First-principles data

[HSE06] diamond cubic Si (Fd-3m), In on Si's site next to interstitial O, charge 0, spin 1/2, about Cs symmetry, nucleus: Si with 4 Si at 2.35 to 2.36 Å, 7.47 Å from the atom with the most spin: Voronoi spin population of the atom = 0.031 electrons, s contribution to the site's PAW-sphere spin magnetisation = 0.003 electrons, net p-electron spin within the atom's projector augmented-wave sphere = 0.010 electrons, integrated d spin density inside the atomic PAW sphere = 0.001 electrons